First-principles data

| Formula | Case | Method | Remark | Result |
|---|---|---|---|---|
| Y in place of Hf paired with a vacancy of O at the 180° domain wall on (010) in polar orthorhombic (Pca21) HfO2 | with the tetragonal pattern reversed and the polar layers in register, which is locally Pbca, charge +1, defect at (0, 0, 0) and (0.25, -0.25, -0.25) of the non-polar parent's cell, 3-fold O site, one defect per 53 Å² of wall | r2SCAN+rVV10 | not checked against measurements; the defect partly reverses its neighbours; the defect changes its form as the wall passes; a layer can be half reversed, so the wall's places are only nominal; uncorrected for its images' field, which can attract the wall | binding energy between defect and domain wall, Eb > 0 for attraction -0.056 eV |
| V_O at the 180° domain wall parallel to (110) in the polar orthorhombic Pca2₁ phase of Hf₀.₅Zr₀.₅O₂ | with the tetragonal pattern reversed and the polar layers in register, cations ordered in planes that alternate along c, charge +2, defect at (0.25, 0.75, 0.25) of the non-polar parent's cell, 3-fold O site, one defect per 74 Å² of wall | r2SCAN+rVV10 | not checked against measurements; uncorrected for its images' field, which can attract the wall | binding energy between defect and domain wall, Eb > 0 for attraction 0.818 eV; magnitude of the energy change of the defect from one domain to the other 0.000 eV |
| Y in place of Hf at the 180° domain wall on (100) in polar orthorhombic (Pca21) Hf0.5Zr0.5O2 | with the tetragonal pattern kept and the polar layers in register, cations ordered in planes that alternate along c, charge -1, defect at (0, 0, 0) of the non-polar parent's cell, one defect per 51 Å² of wall | LDA on r2SCAN+rVV10 geometries | not checked against measurements; the two domains differ here, though by symmetry they shouldn't; the fixed cell favours places midway through a step; uncorrected for its images' field, which can attract the wall | binding energy between defect and domain wall, Eb > 0 for attraction -0.035 eV |
| 180° domain wall on (213̄0) in wurtzite-type AlN containing a N vacancy | array of kinks spaced 2.5 cells apart on an IDB*, wall moves as the kinks move, defect of charge +3, wall area 123 Å²/defect | r2SCAN+rVV10 | not checked against measurements; uncorrected for its images' field, which can attract the wall | binding energy between defect and domain wall, Eb > 0 for attraction 0.521 eV; magnitude of the energy change of the defect from one domain to the other 0.000 eV |
| vacancy of Pb paired with a vacancy of O at the head-to-tail 90° domain wall on (101) in tetragonal PbTiO3 | charge 0, defect at (0, 0, 0) and (-0.5, -0.5, 0) of the non-polar parent's cell, one defect per 89 Å² of wall | HSE06 on r2SCAN+rVV10 geometries | not checked against measurements | binding energy between defect and domain wall, Eb > 0 for attraction 0.332 eV; magnitude of the energy change of the defect from one domain to the other 0.421 eV |
| O_N–V_Ga complex at the 180° domain wall parallel to (101̄0) in wz-GaN | zigzag 180° wall of IDB* type, supercell charge -2, defect coordinates (0.333, 0.667, 0), (0.333, 0.667, -0.5) in the cell of the non-polar parent, A = 99 Å² per defect | LDA on r2SCAN+rVV10 geometries | not checked against measurements; the defect partly reverses its neighbours; uncorrected for its images' field, which can attract the wall | binding energy between defect and domain wall, Eb > 0 for attraction 0.177 eV; magnitude of the energy change of the defect from one domain to the other 1.000 eV |
| Al-doped 180° (100) domain wall (Al on the Hf site) in the polar orthorhombic Pca2_1 phase of HfO₂ | with the tetragonal pattern reversed and the polar layers in register, charge -1, defect at (0, 0, 0) of the non-polar parent's cell, one defect per 51 Å² of wall | r2SCAN+rVV10 | not checked against measurements; the wall slides freely from some places; the wall is held partway through a step, so it depends on the defects' spacing; uncorrected for its images' field, which can attract the wall | binding energy between defect and domain wall, Eb > 0 for attraction 0.297 eV |
| head-to-tail 90° (101) domain wall in tetragonal PbTiO₃ containing a substitutional Mg_Ti defect | defect at (0.5, 0.5, 0.5) in the nonpolar prototype cell, charge -2, areal density on the wall of 1 per 89 Å² | LDA on r2SCAN+rVV10 geometries | not checked against measurements; the periodic cell distorts the wall's potential step; uncorrected for its images' field, which can attract the wall | binding energy between defect and domain wall, Eb > 0 for attraction 0.106 eV; magnitude of the energy change of the defect from one domain to the other 0.010 eV |
| proton bound to O at the head-to-tail 90° domain wall on (101) in tetragonal PbTiO3 | defect at (0.5, 0, 0.5) in the nonpolar prototype cell, charge +1, areal density on the wall of 1 per 89 Å² | LDA on r2SCAN+rVV10 geometries | not checked against measurements; the periodic cell distorts the wall's potential step; uncorrected for its images' field, which can attract the wall | binding energy between defect and domain wall, Eb > 0 for attraction 0.134 eV; magnitude of the energy change of the defect from one domain to the other 0.000 eV |
| S-doped 180° (010) domain wall (S on the O site) in the polar orthorhombic Pca2_1 phase of Hf₀.₅Zr₀.₅O₂ | with the tetragonal pattern reversed and the polar layers in register, which is locally Pbca, cations ordered in planes that alternate along c, charge 0, defect at (0.25, 0.75, 0.25) of the non-polar parent's cell, 3-fold O site, one defect per 53 Å² of wall | r2SCAN on r2SCAN+rVV10 geometries | not checked against measurements | binding energy between defect and domain wall, Eb > 0 for attraction 0.061 eV; magnitude of the energy change of the defect from one domain to the other 0.000 eV |
| W-doped 180° (010) domain wall (W on the Hf site) in the polar orthorhombic Pca2_1 phase of Hf₀.₅Zr₀.₅O₂ | tetragonal pattern unchanged across the wall, polar layers unshifted, cations ordered in alternating planes ⊥ c, charge q = +2, defect position (0, 0, 0) in nonpolar parent-cell coordinates, wall area 53 Å²/defect | r2SCAN on r2SCAN+rVV10 geometries | not checked against measurements; the wall slides freely from some places; uncorrected for its images' field, which can attract the wall | binding energy between defect and domain wall, Eb > 0 for attraction 0.642 eV |
| N-doped 180° (010) domain wall (N on the O site) in the polar orthorhombic Pca2_1 phase of Hf₀.₅Zr₀.₅O₂ | with the tetragonal pattern kept and the polar layers in register, cations ordered in planes that alternate along c, at -2% biaxial strain across the polar axis, charge -1, defect at (0.25, 0.75, 0.25) of the non-polar parent's cell, 3-fold O site, one defect per 53 Å² of wall | HSE06 on r2SCAN+rVV10 geometries | not checked against measurements; the periodic cell distorts the wall's potential step; a lower state, in which the wall leaves or distant rows reverse, isn't counted; uncorrected for its images' field, which can attract the wall | binding energy between defect and domain wall, Eb > 0 for attraction 0.473 eV |
| tetragonal PbTiO₃ with Nb replacing Ti at the 180° domain wall on (100) | epitaxially strained to SrTiO₃ (a and b fixed), charge state q = +1, defect at fractional coordinates (0.5, 0.5, 0.5) of the non-polar parent cell, one defect per 65 Å² of wall | HSE06 on r2SCAN+rVV10 geometries | not checked against measurements; uncorrected for its images' field, which can attract the wall | binding energy between defect and domain wall, Eb > 0 for attraction 0.033 eV; magnitude of the energy change of the defect from one domain to the other 0.001 eV |
| In replacing Al at the 180° (112̄0) DW in wurtzite-phase AlN | armchair-type inversion boundary, defect charge 0, wall area per defect 107 Å² | LDA on r2SCAN+rVV10 geometries | not checked against measurements | binding energy between defect and domain wall, Eb > 0 for attraction 0.011 eV; magnitude of the energy change of the defect from one domain to the other 0.000 eV |
| C in place of N at the 180° domain wall on (21-30) in wurtzite AlN | an IDB* with a kink every 2½ cells, whose step moves those kinks, at -2% biaxial strain across the polar axis, charge -1, one defect per 81 Å² of wall | LDA on r2SCAN+rVV10 geometries | not checked against measurements; uncorrected for its images' field, which can attract the wall | binding energy between defect and domain wall, Eb > 0 for attraction 0.010 eV; magnitude of the energy change of the defect from one domain to the other 0.000 eV |
| tetragonal PbTiO₃ with F replacing O at the 180° domain wall on (100) | epitaxially strained to SrTiO₃ (a and b fixed), charge state q = +1, defect at fractional coordinates (0.5, 0, 0.5) of the non-polar parent cell, one defect per 65 Å² of wall | r2SCAN+rVV10 | not checked against measurements; uncorrected for its images' field, which can attract the wall | binding energy between defect and domain wall, Eb > 0 for attraction 0.091 eV; magnitude of the energy change of the defect from one domain to the other 0.001 eV |
| Si replacing Ga at the 180° (213̄0) DW in wurtzite-phase GaN | array of kinks spaced 2.5 cells apart on an IDB*, wall moves as the kinks move, defect of charge +1, wall area 87 Å²/defect | LDA on r2SCAN+rVV10 geometries | not checked against measurements; uncorrected for its images' field, which can attract the wall | binding energy between defect and domain wall, Eb > 0 for attraction 0.185 eV; magnitude of the energy change of the defect from one domain to the other 0.000 eV |
| tetragonal PbTiO₃ with Al replacing Ti at the 180° domain wall on (100) | epitaxially strained to SrTiO₃ (a and b fixed), charge state q = -1, defect at fractional coordinates (0.5, 0.5, 0.5) of the non-polar parent cell, one defect per 65 Å² of wall | r2SCAN on r2SCAN+rVV10 geometries | not checked against measurements; uncorrected for its images' field, which can attract the wall | binding energy between defect and domain wall, Eb > 0 for attraction 0.123 eV; magnitude of the energy change of the defect from one domain to the other 0.001 eV |
| paired Si_Al and C_N substituents at the 180° DW on (213̄0) in wz-AlN | IDB*, kink density 1 per 2.5 cells, wall displacement via kink migration, defect charge state q = 0, located at (0.333, 0.667, 0) and (-0.333, 0.333, 0) in the non-polar reference (parent) cell, wall coverage one per 82 Å² | LDA on r2SCAN+rVV10 geometries | not checked against measurements | binding energy between defect and domain wall, Eb > 0 for attraction 0.070 eV; magnitude of the energy change of the defect from one domain to the other 0.000 eV |
| Mn-doped 180° (010) domain wall (Mn on the Hf site) in the polar orthorhombic Pca2_1 phase of Hf₀.₅Zr₀.₅O₂ | Pbca-like wall with tetragonal mode reversed and polar layers in registry, layered cation order along c, q = 0, defect at (0, 0, 0) in the nonpolar parent cell, one defect per 53 Å² of wall | PBEsol on r2SCAN+rVV10 geometries | not checked against measurements | binding energy between defect and domain wall, Eb > 0 for attraction -0.001 eV; magnitude of the energy change of the defect from one domain to the other 0.000 eV |
| V_O at the 180° domain wall parallel to (010) in the polar orthorhombic Pca2₁ phase of HfO₂ | with the tetragonal pattern reversed and the polar layers in register, which is locally Pbca, at +1% biaxial strain across the polar axis, charge 0, defect at (0.25, 0.75, 0.25) of the non-polar parent's cell, 3-fold O site, one defect per 53 Å² of wall | r2SCAN+rVV10 | not checked against measurements | binding energy between defect and domain wall, Eb > 0 for attraction 0.011 eV; magnitude of the energy change of the defect from one domain to the other 0.000 eV |
| Zr in place of Nb at the 180° domain wall on (11-20) in R3c LiNbO3 | the Y wall, charge -1, defect at (0.5, 0.5, 0.5) of the non-polar parent's rhombohedral cell, one defect per 82 Å² of wall | PBEsol on r2SCAN+rVV10 geometries | not checked against measurements; uncorrected for its images' field, which can attract the wall | binding energy between defect and domain wall, Eb > 0 for attraction 0.089 eV; magnitude of the energy change of the defect from one domain to the other 0.001 eV |
| Sc in place of Al paired with a vacancy of N at the 180° domain wall on (10-10) in wurtzite AlN | the zigzag inversion boundary IDB*, charge +1, defect at (0.333, 0.667, 0) and (0.333, 0.667, 0.5) of the non-polar parent's cell, one defect per 93 Å² of wall | r2SCAN on r2SCAN+rVV10 geometries | not checked against measurements; uncorrected for its images' field, which can attract the wall | binding energy between defect and domain wall, Eb > 0 for attraction 0.205 eV; magnitude of the energy change of the defect from one domain to the other 0.217 eV |
| tetragonal BaTiO₃ with Al replacing Ti at the 180° domain wall on (100) | epitaxially strained to SrTiO₃ (a and b fixed), charge state q = -1, defect at fractional coordinates (0.5, 0.5, 0.5) of the non-polar parent cell, one defect per 65 Å² of wall | r2SCAN on r2SCAN+rVV10 geometries | not checked against measurements; uncorrected for its images' field, which can attract the wall | binding energy between defect and domain wall, Eb > 0 for attraction 0.008 eV; magnitude of the energy change of the defect from one domain to the other 0.000 eV |